Calculated properties

near-interface V_S, amorphous Al2O3 on 1L MoS2, 1.5 Å deep in single-layer MoS2 (interface 2), Mo-coordinated site, CN = 3 by r²SCAN+rVV10 (remark: one site in one model; shallow levels aren't counted; a nearby site is lower; a lower state of another sort isn't counted; a broken-symmetry spin state) -> stable charge state with the Fermi level at the VBM of monolayer MoS2 0.00 e, thermodynamically stable charge state q at E_F = E_c of monolayer MoS2 -1 e
Cl on S's site with added H near the interface of amorphous HfO2 on monolayer MoS2, 1.3 Å from interface 1 in monolayer MoS2 by HSE06+D3(BJ) (remark: one site in one model; shallow levels aren't counted) -> stable charge state with the Fermi level at the VBM of monolayer MoS2 2 e, thermodynamically stable charge state q at E_F = E_c of monolayer MoS2 0.00 e